Calculated properties

amorphous 2:3:1 indium-gallium-zinc oxide, O atom (bonded to 1 Ga and 2 Zn at 1.77 to 1.88 Å), pristine structure from quench run 7 by r2SCAN with semicore states (remark: such values missed their lab check; a learned potential made the glass) -> C_Q (e²qQ/h) of ¹⁷O 4.23 MHz
acac* → CH3C(O)CC(CH3)O* + H* step on the Co/Si-terminated (110) facet of CoSi2, acac: acetylacetonate by RPBE//rev-vdW-DF2 -> energy barrier for the surface reaction from the adsorbed initial state 0.73 eV
α-quartz silica, defect pair of C incorporated on the Si sublattice and the K interstitial, most stable configuration of each charge state by DFT-r2SCAN (remark: the supercell may bias an open shell's anisotropy; not checked against measurements) -> slope of the defect formation energy versus biaxial strain in the (001) plane (tensile positive) for charge state 0 -187 meV/%, minimum ∂E_form/∂ε over orientations, uniaxial tension along [100] with lateral relaxation, charge state 0 -96 meV/%, dE_f/dε for uniaxial stress ∥ [100] (ε > 0 in tension, q = 0, max. over orientations) -62 meV/%
Ni2Al3 (P-3m1), vacancy-mediated migration of Ge, on the Al sublattice, in a pair with one Al vacancy by DFT-r2SCAN (remark: not checked against measurements; an upper bound; activation energies built on it missed their lab check) -> migration energy in the (001) plane 0.95 eV, upper bound on the 3D migration barrier 1.27 eV, maximum saddle-point energy of the dopant-moving jumps, with the lowest dopant–vacancy pair as zero 0.85 eV
clean Ir(111), band of the C-C stretch of CH3 bonded to C (2 modes per cell) at the reacting site after the step ZnEt2 → ZnEt* + Et*, in-plane cell area of 1.0 nm² by r2SCAN+rVV10 (remark: the product may have lower forms) -> average length of the stretching bonds 1.519 Å
Ga7AlAs8 (F-43m), Ar interstitial, ordered structure, atoms exchanged with the bulk elements by DFT-HSE06 (remark: a lower state may be missing; not checked against measurements) -> defect formation energy with E_F halfway between the VBM and CBM 4.83 eV, ground-state defect charge for E_F − E_V = E_g/2 0.00 e, defect formation energy ΔH_D,q (q = 0, E_F = E_V) 4.83 eV
clean Rh(111), reaction WF6 → WF5* + F* (dissociative adsorption), A = 0.99 nm² per surface cell by r2SCAN+rVV10 (remark: not checked against measurements; r2SCAN+rVV10's magnetism here may be an artefact) -> reactant adsorption energy (negative if bound) -0.70 eV, reaction energy ΔE, separated reactants → product -0.41 eV, E(product, best site found) − E(separated reactants) -0.65 eV
amorphous 3:2:1 indium-gallium-zinc oxide, In atom (bonded to 6 O; 3.31 Å from the defect) at interstitial H (charge +1; as a hydroxyl; nearest metals Zn at 2.3 Å, Ga at 2.4 Å, In at 2.6 Å, Ga at 3.0 Å and In at 3.0 Å) by HSE06 on r2SCAN geometries (remark: such values missed their lab check, which had only other elements; a learned potential made the glass) -> QCC C_Q for In-115 236 MHz
C-type scandium oxide, defect pair of N incorporated on the O sublattice and a Sc monovacancy, charge 0, C1 symmetry, local vibrational mode: the only one, mainly a stretch of O-N by DFT-r2SCAN (remark: its lab check passed, but had no case like this) -> harmonic wavenumber 1436 1/cm, ν̃_harm (¹⁴N → ¹⁵N at the defect's N) 1410 1/cm, harmonic vibrational frequency with ¹⁸O substituted for ¹⁶O at an O site 1.26 Å from the defect N atom 1400 1/cm
monoclinic gallium oxide, defect pair of interstitial O and interstitial O, q = 0, 3-fold coordinated O site, C1 symmetry (nearly Cs) by PBEsol at r2SCAN's lattice -> bond length O–O, 2nd shortest at the defect, 80-site cell, 1 k-point 1.464 Å, d(O–O) (shortest at the defect, 80-site supercell, one k-point) 1.462 Å
Ti(0001) with 0.8 Br per nm² on its terrace, etch step *TiBr + *Br → TiBr2(g) (the Ti is an adatom, and takes Br from the terrace), 1.19 nm² cell by RPBE//r2SCAN+rVV10 (remark: not checked against measurements; its electronic state is in doubt; other bonds change too; r2SCAN+rVV10's magnetism here may be an artefact) -> E_rxn to the adsorbed product state 0.02 eV
ZrO2(001) (monoclinic, clean surface), ordered monolayer of the alcohol C18H38O (R-OH → RO* + H*, R = octadecyl, H* on a surface anion), molecular coverage 2.48 nm⁻², 2 per periodic cell by r2SCAN+rVV10 on rev-vdW-DF2 geometries (remark: not checked against measurements; the surface may rebuild to a lower form) -> per-molecule reaction energy ΔE_r (from the uncoated surface and gaseous reactant, ΔE_r < 0 favorable) -3.63 eV
Al (Fm-3m), randomly placed Sn atoms on Al sites, 5.8 per 100 lattice sites by DFT-PBEsol -> density of states at the Fermi level 0.42 states/(eV atom)
zinc blende aluminum arsenide, vanadium incorporated on the Al sublattice, net spin moment: 2 μB for charge 0, 3 μB for charge -1 by HISS (remark: such values missed their lab check) -> vertical luminescence energy for conduction-band electron capture, initial defect charge 0 0.52 eV, vertical optical ionization energy, electron to the conduction band, initial charge state -1 0.98 eV, vertical emission energy for radiative hole capture at charge state -1 1.39 eV, vertical absorption energy for exciting a valence band electron to the defect at charge 0 1.86 eV
sapphire (alumina), defect pair of Mg incorporated on the Al sublattice and N incorporated on the O sublattice, charge +3, spin 1/2, about C1 symmetry, nucleus: N with 2 O at 1.34 to 1.35 Å and 1 Mg at 2.11 Å, part of the defect and with the most spin by DD-PBE0 on HSE06 geometries -> a_iso(¹⁴N) 45.4 MHz, ¹⁴N anisotropic hyperfine constant b (A∥ = a + 2b) 41.5 MHz, C_Q(¹⁴N) 4.79 MHz, Voronoi atomic spin population ρ 0.672 electrons
HfZrO4 (P-1), Fe on Zr's site, an ordered alloy by DFT-HSE06 (remark: this charge state isn't settled) -> shortest Fe–O bond length, q = -2 2.08 Å, off-center displacement of Fe (charge state -2) 0.08 Å
a-GeS2, one NH3 molecule, at the migration bottleneck of one glass model, centred 2.67 Å from the nearest atom before gas insertion, tightest contact 2.60 Å from guest H to host S by r2SCAN+rVV10 (remark: a learned potential made the glass; one of the path's saddles is unconfirmed, so the barrier may be too low; a lower path may be missing) -> hopping distance for the barrier crossing 3.7 Å, maximum displacement of any glass atom between the initial and final states of the hop 0.5 Å, migration energy E_m for that individual jump from its shallower side, computed with coarser settings 0.35 eV, ΔE‡ for that one hop from the deeper to the shallower site (coarser settings) 0.42 eV
titanium diboride (P6/mmm), Sc incorporated on the Ti sublattice by DFT-r2SCAN (remark: not checked against measurements; may not be converged with the cell's size) -> Sc impurity formation energy, referenced to bulk Sc and bulk Ti 0.58 eV
the reaction Si3H8* → SiH3SiHSiH3* + H* on Si-terminated tetragonal MoSi2(112) precovered with 1.8 C6H6 per nm², 1.65 nm² cell by optB88-vdW//rev-vdW-DF2 (remark: not checked against measurements; an adsorbed state may be short-lived) -> reaction energy for separately adsorbed reactants and products -0.77 eV
amorphous GaZnO_x (Ga/Zn = 2/1), Ga atom (bonded to 4 O and 1 H; to 5 O without the defect; 1.83 Å from the defect) at an O vacancy holding one H (charge +1; as H on metal; the missing O was bonded to 3 Ga; nearest metals Ga at 1.8 Å, Ga at 1.9 Å, Ga at 2.9 Å, Ga at 3.5 Å and Zn at 3.5 Å) by HSE06 on r2SCAN geometries (remark: such values missed their lab check; a learned potential made the glass) -> gallium-71 quadrupolar coupling C_Q 31.6 MHz
planar-constrained hexagonal h-GaN with 12.5% of the cations replaced by Be and 12.5% by Ti, zero pressure, one Ga36Be6Ti6N48 SQS by DFT-r2SCAN (remark: not checked against measurements) -> total energy relative to the wurtzite structure 342.3 meV per formula unit
amorphous InZnO_x (In/Zn = 5/1), O atom (bonded to 3 In; 3.01 Å from the defect) at an O vacancy with one H 3.7 Å away (charge -1; as H on metal; the missing O was bonded to 3 In; the metals nearest to the vacant site are In at 1.9 Å, In at 2.0 Å, In at 2.4 Å, In at 2.7 Å and Zn at 4.0 Å) by DFT-r2SCAN (remark: not checked against measurements; a learned potential made the glass; the structure isn't a minimum in HSE06; it may ionize in a larger cell; metals trap two of the electrons, and in HSE06 such forms are almost never as stable as charge +1; without the cell's charged background, about 0.2 eV higher per unit of positive charge; with the core hole its sign may differ) -> initial-state O 1s core-level binding energy shift relative to the O average in the defect-free film -0.33 eV, ΔE_B(O 1s, initial state) with respect to the same site in the defect-free cell 0.02 eV
bare rutile TiO2(110), band of the Mo-O stretch of O bonded to Mo and Ti (mixed with the symmetric Mo-O stretch of O bonded to Mo and two Ti; one mode per cell) at the reacting site after the step MoO2Cl2 → MoO2Cl* + Cl*, 1.1 nm² cell by DFT-PBEsol (remark: not checked against measurements; the product may have lower forms) -> out-of-plane IR intensity per cell 56 km/mol
stibnite antimony trisulfide (Pnma), P incorporated on the S sublattice, 4c Wyckoff site, 3 Sb neighbors, mean distance 2.72 Å by DD-RSH-CAM (remark: a further charge may be stable; this method missed its lab check) -> highest stable defect charge state 5 e, lowest thermodynamically stable charge state -1 e
cubic gallium arsenide, defect pair of B incorporated on the Ga sublattice and an As monovacancy, charge 0, spin 1/2, about Cs symmetry, nucleus: Ga with 3 As at 2.50 to 2.62 Å and 1 Ga at 2.86 Å, 4.15 Å from the atom with the most spin, mean of 2 alike by DFT-HSE06 (remark: this charge is never the stable one) -> Voronoi atomic spin population ρ 0.011 electrons, s-projected spin magnetization within the atom's PAW sphere 0.003 electrons, atomic p spin population ρ_p (PAW sphere) 0.001 electrons, d-orbital spin population in the atom's PAW sphere 0.002 electrons
InGaZnO4 (R3m) with W on 6.25% of the Zn sites (7.7×10²⁰ cm⁻³), crystal with Ga and Zn in separate layers, periodic array of neutral dopants, at the undoped r2SCAN lattice, site symmetry 3m, no spin-orbit coupling by TASK on r2SCAN geometries (remark: not checked against measurements) -> fraction of the conduction band edge state on tungsten 0.5 %, conduction-band-edge spin splitting ΔE_c (minority − majority) 0.040 eV
β-Si3N4(0001) with 6.0 NH2/nm² and 6.0 NH/nm², band of the Hf-N stretch of N bonded to two C and Hf (one mode per cell) at the reacting site before the step N-Hf(NH2)(NEtMe)2* + NH3 → N-Hf(NH2)2(NEtMe)* + HNEtMe (earlier: Hf(NEtMe)4 binds at N-H and loses NEtMe as HNEtMe, then NH3 replaces the grafted group's NEtMe with NH2, releasing HNEtMe), in-plane cell area of 1.5 nm² by DFT-PBEsol -> average length of the stretching bonds 2.063 Å
MgZn3Se4 (P-43m), Pt incorporated on the Zn sublattice, chemically ordered alloy by DFT-r2SCAN (remark: this charge state isn't settled) -> net atomic charge of Pt from Bader analysis, defect charge state +1 0.19 e
gaseous LaCl3(CO)⁻, doublet, anion of: carbonyltrichlorolanthanum by ωB97X-D3(BJ) -> largest chlorine–lanthanum–chlorine bond angle 115 °
gas-phase abstraction channel Ni(dmap)2 + CH3 → Ni(CH3N(CH3)CHCH(CH3)O)(dmap) + CH4, dmap: 1-dimethylamino-2-propoxide by ωB97X-V (remark: spin-contaminated) -> Hirshfeld atomic charge of nickel in product 1 0.25 e
N transport along the coincidence interface of Mo(110) with Ru(0001), domain matching at 15:16 surface unit cells, 24.7° twist, Ru carrying strains of 3% and 0.9% by DFT-r2SCAN (remark: this method missed its lab check; an idealized interface) -> energy barrier for interstitial nitrogen migration parallel to [-111] 1.32 eV, energy barrier for interstitial nitrogen migration parallel to [1-12] 1.32 eV
wurtzite AlN (P63mc), interstitial Al, net spin 1 μB at charge +2 and 0 μB at charge +1 by DFT-r2SCAN (remark: one charge is never the lowest (negative U); such values missed their lab check) -> emission FWHM at 0 K for electron capture in charge state +2 0.44 eV, photoluminescence linewidth at 0 K for recombination of a valence-band hole with the defect in charge state +1 0.50 eV